Pt$_{3}$S$_{4}$Se$_{2}$ (P3m1) by r2SCAN+rVV10 => hole effective mass m$_{h}$* harmonically averaged over directions 1.030 mₑ
FrCsPb$_{2}$F$_{6}$ (Fm-3m) by r2SCAN+rVV10 => hole effective mass m$_{h}$* harmonically averaged over directions 0.348 mₑ